Computed values

## PtZnBa3O6 (space group R-3c), n-type carriers
r2SCAN with spin–orbit coupling results
remark: The electrons are so heavy that they may hop rather than move in bands, which the calculation assumes
Seebeck coefficient at 600 K (doping 1e+18 per cm³): -836 μV/K
Seebeck coefficient at 600 K (doping 1e+19 per cm³): -638 μV/K
Seebeck coefficient at 600 K (doping 1e+20 per cm³): -440 μV/K
Seebeck coefficient at 600 K (doping 1e+21 per cm³): -242 μV/K